Simulation summary

Crystal  System  Theory  Remark  Binding energy of the W 4f7/2 photoemission line (zero at the Fermi level, calibrated using one measured line) [eV]  W 4f7/2 chemical shift referenced to the substrate's own W 4f7/2 line [eV]
clean W(110)  surface W atom (bonded to 10 W, and to C of the adsorbate; level with the adsorbate-free surface's top heavy atom; one of 2 alike) beside the adsorbed product of the step AlMe3 → AlMe2* + Me*, θ = 0.88 nm⁻²  PBEsol ΔSCF on r2SCAN+rVV10 geometries  its lab check passed, but had no case like this; the product may have lower forms  31.22  -0.17